First-principles data

[r2SCAN+SOC] Hf3C2 (space group P-3m1): DOS near EF (about ±0.2 eV) = 0.539 states/eV per atom